Computed values

When AlB4N5 (space group R3m) is calculated with DFT-PBEsol, the E<sub>f</sub> is -1.2 eV atom⁻¹. When MgZn<sub>2</sub>O<sub>3</sub> (space group P31m) is calculated with DFT-r2SCAN, the a is 5.626 Å, the lattice constant c is 5.169 Å, the density ρ is 4.759 g/cc and the average nearest-neighbor distance ⟨d<sub>NN</sub>⟩ is 1.969 Å. In the lab, unstrained BN (hexagonal, P63/mmc) shows a band gap of 5.9 eV (direct). When h-BN (space group P63/mmc) (+2.4% biaxial strain in the (0001) plane, other dimensions held) is calculated with MN15, the theoretical energy gap is 6.9 eV. When Ba<sub>2</sub>Cu<sub>3</sub>AgO<sub>4</sub> (space group C2/m) (+1% [010] uniaxial strain) is calculated with DFT (LDA), the theoretical energy gap is 1.5 eV.